First-principles data

Compound & Symmetry & Functional & Result \\
\hline
Sc₆Au₂CO & Fm3̄m, cubic & DFT-r2SCAN & average Bader volume of Sc 11.3 Å3; average Bader volume of Au 38.0 Å3; average Bader volume of C 15.8 Å3; average Bader volume of O 12.3 Å3 \\
C₁₈H₂₀N₄O₆ & P1̄, triclinic & r2SCAN+rVV10 & average Bader volume of C 8.9 Å3; average Bader volume of H 5.2 Å3; average Bader volume of O 16.9 Å3; average Bader volume of N 13.6 Å3 \\